{"compound": "monoclinic Pb5HgSe6 (lead mercury selenide)", "space_group": "C2/m", "method": "HISS+SOC", "theoretical minimum vertical band gap [eV]": 0.763}
{"compound": "Ba2GaNbO6", "space_group": "Fm-3m", "system": "+3% biaxial strain in the (111) plane, other dimensions held", "method": "HISS", "theoretical minimum vertical band gap [eV]": 5.279}